Mn6AgNi (P4/mmm, no. 123) / r2SCAN (remark: doubtful) / calculated band gap 0.00 eV
Mo4S7Se (P3m1), at 3 GPa / PBE+D3(BJ) / calculated band gap 0.43 eV
In3GaSe2S2 (P3m1, no. 156) / PBE0@PBE / calculated band gap 1.70 eV
VW2MoSi8 (P2/m) / PBE / calculated band gap 0.00 eV
InGaPAs (Cm, no. 8), -0.75% uniaxial deformation along [010] / PBEsol / calculated band gap 0.31 eV
CoAl (Imma) / optB88-vdW / calculated band gap 0.00 eV; vs measured: CoAl (Pm-3m): band gap 0 eV (metallic, no gap)
NbWO4 (P-6m2, no. 187), (0001) biaxial strain, ε = +0.5% / PBE+D3(BJ) / calculated band gap 0.00 eV
Ta2Nb2CuAgAl10 (I4/mmm, no. 139), (001) biaxial strain, ε = +2% / PBE / calculated band gap 0.00 eV
Ag3Zn3Sn2 (Pm, no. 6), (010) biaxial strain, ε = -0.5% / r2SCAN+rVV10 / calculated band gap 0.00 eV
Ba3HfTi2O9 (P4mm) / PBEsol+U / calculated band gap 2.05 eV
Ca2ZrSnO6 (P4/mmm, no. 123), lattice fixed to that of Sr2ZrSnO6 / r2SCAN / calculated band gap 3.33 eV
MnFe3Ni4 (P2/m, no. 10), (001) biaxial strain, ε = +1.5% / LAK / calculated band gap 0.00 eV